Calculated properties

formula, symmetry, case, theory, remark, VBM depth below vacuum [eV]
trigonal Y2SSeH2, "P-3m1, No. 164", "(11-20) slab, 5.6 Å thick", GGA-PBEsol, -, 4.63
rhombohedral Li2HCl, "R-3m, No. 166", "(11-20) slab, 11.6 Å thick", HSE06@PBE, -, 6.15
IrP2, P21/c, "(010) surface, 11.6 Å film", rev-vdW-DF2, -, 5.36
MgCd2O3, Cmc21, "(100) surface, 15.8 Å film", r²SCAN, -, 6.00
W2RuSe4, P-1, "(001) surface, 13.4 Å film", r²SCAN, -, 5.18
tetragonal ordered Mg0.2Zn0.8Se, "I-4, No. 82", "(100) slab, 9.0 Å thick", LDA, -, 5.72
tetragonal BiMgCs, "P4/nmm, No. 129", "(100) slab, 10.0 Å thick", HSE, -, 3.33
trigonal AlWN2, "P3m1, No. 156", "(11-20) slab, 4.5 Å thick", HSE, -, 3.59
In2SiS3, P-1, "sheet, 2 layers", HSE, -, 5.18
Bi2CsF7, -, "(100)-oriented film, ≈7-Å-thick layer, indices in the ordered crystal's lattice basis", HSEsol, -, 7.44
Ba2NbN3, C2/c, "(001) surface, 13.1 Å film", GGA-PBEsol, -, 3.71
tetragonal Zn2HgSSe2, "I-4m2, No. 119", "(100) slab, 4.0 Å thick", N12-SX, -, 5.64
SnInSbTe4, R3m, "sheet, 1 layer", mBEEF, doubtful, 5.51
NbO2I, -, nanosheet, HSEsol, -, 6.35
tetragonal La2MgSiO6, "I4/m, No. 87", "(100) slab, 8.0 Å thick", GGA-PBEsol, -, 6.01
orthorhombic CdBe2Se3, "Fdd2, No. 43", "(010) slab, 5.8 Å thick", HSE, -, 6.19